{"compound": "zinc-blende GeSi", "space_group": "F-43m", "system": "Cu on Ge's site, in the growth that favours it most, with chemical potentials relative to the elements of -0.1 eV for Cu and 0 eV for Ge", "method": "r2SCAN with HSE06 band edges + a hydrogenic model with r2SCAN's band mass", "remark": "not checked against measurements", "defect formation energy ΔH_D,q (q = 0, E_F = E_V) [eV]": 2.57}
{"compound": "a free-standing (011) film of 8 cation layers cut from polar orthorhombic (Pca21) HfO2", "system": "polar axis c, with 3 H2O taken up on each face per 37 Å² cell", "method": "PBEsol on r2SCAN+rVV10 geometries", "remark": "the same calculation in r2SCAN+rVV10 missed its lab check; includes the effect of the field from its faces' net charge; rough, as the bare film leaves this phase", "energy of adsorption on the initially bare film, per H2O (negative when energetically favoured) [eV]": -1.097}
{"compound": "clean Mo(110) surface", "system": "reaction iPrOH → C3H7O* + H* (by C-H scission; iPrOH = isopropanol), 1.12 nm² cell", "method": "RPBE//r2SCAN+rVV10", "remark": "r2SCAN+rVV10 missed its lab check on barriers", "E_a from the adsorbed state [eV]": 0.94, "ΔE‡ relative to the separated reactants [eV]": 0.81}
{"compound": "silicon (100) surface, 2×1 dimer reconstruction, with one hydrogen atom on each dimer atom", "system": "reaction Si-H* + Ru(cymene)(chd) → Si-Ru(chd)(cymene·H)* (Ru(cymene)(chd) = (1,3-cyclohexadiene)(p-cymene)ruthenium), 1.18 nm² cell", "method": "r2SCAN+rVV10", "remark": "this method missed its lab check on barriers; a higher saddle may lie on the way; a lower path may exist; crowded by its periodic images", "E_a from the adsorbed state [eV]": 1.08}
{"compound": "InGaZnO4 in the amorphous state", "system": "Zn atom (bonded to 4 O; 2.30 Å from the defect) at an O vacancy holding one H (charge -1; as H on metal; the missing O was bonded to 2 Ga and 1 Zn; nearest metals In at 2.0 Å, In at 2.1 Å, In at 2.4 Å, Ga at 2.8 Å and Ga at 3.5 Å)", "method": "DFT (r2SCAN)", "remark": "such values missed their lab check; a learned potential made the glass; it may ionize in a larger cell; metals trap two of the electrons, and in HSE06 such forms are almost never as stable as charge +1", "⁶⁷Zn C_Q [MHz]": 17.3, "quadrupole asymmetry parameter η": 0.72}
{"compound": "bond scission of adsorbed CHOH that gives CH* and OH* on the Si-terminated (10-12) surface of TaSi2", "method": "harmonic transition-state theory on optB88-vdW//rev-vdW-DF2", "remark": "the same calculation in rev-vdW-DF2 missed its lab check on barriers; the surface itself rearranges", "log₁₀ of the forward rate constant k_f (s⁻¹) at 200 °C": 8.8, "log₁₀ of the forward rate constant k_f (s⁻¹) at 300 °C": 9.6, "log₁₀ of the forward rate constant k_f (s⁻¹) at 400 °C": 10.2}
{"compound": "interstitial H near the interface of monoclinic HfO2(001) on amorphous SiO2", "system": "3.2 Å into the amorphous SiO2 from interface 2, bonded to 1 O at charge +1, bonded to 1 Si at charge -1, Fermi level at the VBM of monoclinic HfO2, against H2 molecules", "method": "HISS", "remark": "one site in one model; its depth differs with its charge; not checked against measurements", "formation energy of the +1 charge state [eV]": -4.34, "formation energy of the -1 charge state [eV]": 6.44}
{"compound": "antiparallel bilayer PtS2 with AbC AcB stacking", "system": "at +4% biaxial strain, sites lettered from the bottom, anions in capitals", "method": "r2SCAN+rVV10", "remark": "not checked against measurements", "E_VBM relative to the top-surface vacuum level, at k = Γ + 0.25(K − Γ) [eV]": -6.076, "VBM weight on layer 1 from the bottom [%]": 54, "VBM weight on layer 2 from the bottom [%]": 46, "conduction-band minimum E_CBM at fractional position 0.52 along Γ→M, with the vacuum level above set to zero [eV]": -4.970, "layer 1 character of the conduction-band minimum (bottom layer = 1) [%]": 42, "layer 2 character of the conduction-band minimum (bottom layer = 1) [%]": 58}